Calculated properties

Q: What does r2SCAN+rVV10 give for SiMe4 adsorbed on hydroxylated monoclinic HfO2(-111), with 2.3 terminal OH and 2.3 bridging OH per nm² (non-dissociative adsorption, θ = 0.76 nm⁻²)?
A: The shortest bond from adsorbate C to surface Hf is 3.02 angstrom.